First-principles data

V6AlZn (Amm2, No. 38) by PET-OMat-S (machine-learned potential) => formation enthalpy -0.07 eV/atom
SrCaCu2 (Fm-3m, No. 225) by PBEsol => formation enthalpy 0.07 eV/atom
Pt3Tl (Pm-3m, No. 221) by LDA => formation enthalpy -0.04 eV/atom
K3Lu3Se4S2 (C2/m) by optB88-vdW (remark: doubtful: it includes the strain energy of another functional's geometry) => formation enthalpy -1.90 eV/atom